We ran harmonic phonons in HSE06 (as a correction to r2SCAN's) on SnZrO₄ (No. 65) and found that its mean phonon wavenumber at the HSE06 level is 371 cm⁻¹, its zero-point vibrational energy calculated with HSE06 is 69.0 meV per atom, its minimum HSE06 phonon frequency at q-points that double the primitive cell (imaginary shown as negative) is 75 cm⁻¹ and its maximum phonon frequency (HSE06) is 779 cm⁻¹.
When AgSrTeF (No. 129) is calculated with harmonic phonons in HSE06 (as a correction to r2SCAN's), the mean phonon wavenumber at the HSE06 level is 125 cm⁻¹, the zero-point vibrational energy calculated with HSE06 is 23.2 meV per atom, the HSE06 frequency of the lowest cell-doubling zone-boundary mode (imaginary modes shown as negative) is 31 cm⁻¹, the maximum phonon frequency (HSE06) is 336 cm⁻¹, the 1D u_rms (Te, 0 K, HSE06) is 0.0404 angstrom and the Te mean force constant ⟨F⟩ from HSE06 is 81 N/m.